Calculated properties

| formula | space group | case | functional | remark | result |
|---|---|---|---|---|---|
| HfO2/SiO2 on Si(110) | - | Hf atom (bonded to 7 O at 1.99 to 2.38 Å; 1.9 Å from the defect's centre; 5.1 Å into the amorphous HfO2 from the SiO2/HfO2 interface nearest the channel's lower face) at an O vacancy (charge +2; 4.8 Å into the amorphous HfO2 from the SiO2/HfO2 interface nearest the channel's upper face) in a stack | PBEsol ΔSCF on HSE06 geometries | atoms' shifts narrowly missed their lab check; one small model of the interface; includes a wider rearrangement of the stack; without the defect, a final state kept from drawing electrons into an empty level; a final state kept from drawing electrons into an empty level; the frozen core made Hf's shifts 21% too large in test molecules | Hf 4f chemical shift relative to the same atom in the absence of the defect 0.41 eV; initial-state component of the Hf 4f CLS vs. the same atom in the defect-free cell 0.52 eV; final-state term of ΔEB(Hf 4f) relative to the same atom in the defect-free model -0.11 eV |
| indium monophosphide | - | interstitial hydrogen atom next to an interstitial hydrogen atom, D2d configuration, defect charge 0 | RPBE at r2SCAN's lattice | - | H-H bond distance at the defect in a 64-site cell with one k-point 0.753 angstrom |
| amorphous InGaZnO₄ | - | Zn atom (bonded to 5 O; 2.41 Å from the defect) at an O vacancy with one H 2.4 Å away (charge -1; as H on metal; the missing O was bonded to 3 In and 1 Ga; the metals nearest to the vacant site are Ga at 1.4 Å, In at 1.9 Å, In at 2.1 Å, In at 2.5 Å and Ga at 3.4 Å) | DFT (r2SCAN) | such values missed their lab check; a learned potential made the glass; it may ionize in a larger cell; metals trap two of the electrons, and in HSE06 such forms are almost never as stable as charge +1; the sign means little, as η is near 1 | ⁶⁷Zn C_Q 5.6 MHz; electric field gradient asymmetry parameter 0.95 |
| cubic ordered AlSb₀.₁₂₅As₀.₈₇₅ | F-43m, No. 216 | oxygen substituting for arsenic, ordered alloy, 24g, Al×4 at 2.47 Å on average | hybrid DFT (HSE06) | this method missed its lab check | transition level ε(+1/-1) measured from the VBM 1.01 eV; transition level ε(+1/-1) measured down from the CBM 0.66 eV |
| (0001) face of beta-Si₃N₄ bearing 6.0 fluorine atoms and 6.0 NH groups per square nanometer | - | etch step (*N)SiF3 + HF(g) → *NH + SiF4(g) (HF breaking the last Si-N back bond; once the site has reacted with 2 HF), in-plane cell area of 1.50 nm² | HSE06-D3(BJ)//r2SCAN+rVV10 with a CCSD(T) cluster correction | not checked against measurements | binding energy of the reactant to the surface (negative if bound) -0.28 eV; reaction energy from separated reactants to separated products -0.79 eV; reaction energy before product desorption (relative to isolated reactants) -1.04 eV; desorption energy E_des of the volatile product 0.24 eV |
| bare Ir(111) | - | band of the Ir-O stretch of O bonded to Ir and Mo (2 modes per cell) at the reacting site before the step MoO2Cl* → MoO2* + Cl* (earlier: MoO2Cl2 dissociates at its bond to Cl), 1.0 nm² cell | DFT-PBEsol | not checked against measurements | per-cell infrared absorption intensity for light polarized normal to the surface 0.1 km/mol |
| corundum (aluminum(III) oxide) | - | cadmium substituting for aluminum, charge 0, spin 1/2, about C1 symmetry, nucleus: O with 3 Al at 1.82 to 1.95 Å and 1 Cd at 2.23 Å, 2.67 Å from the atom with the most spin | r2SCAN on HSE06 geometries | in a test radical the isotropic part was over 25% off the all-electron value | ¹⁷O Fermi contact term -5.77 MHz; ¹⁷O dipolar hyperfine coupling T (A∥ = a_iso + 2T) -9.53 MHz |
| an O vacancy near the interface of nitrided SiO2 on Si(001) | - | 0.9 Å into the Si from interface 1, at a site bonded to 2 Si | HISS | one site in one model; shallow levels aren't counted | equilibrium charge state for any Fermi level position in the Si gap 0.00 e |